N on O's site in amorphous InGaZnO4, at an O site originally bonded to Ga at 1.93 Å, Zn at 1.95 Å, Ga at 1.97 Å by r²SCAN (remark: a learned potential made the glass; not checked against measurements, and a related check on crystals missed; one site in one model) → O vacancy filling energy relative to ½N2 (q = 0 empty, q = -1 filled, EF at the CBM, negative if exothermic) 0.75 eV, O vacancy filling energy relative to ½N2 (q = +2 empty, q = -1 filled, EF at the CBM, negative if exothermic) 2.22 eV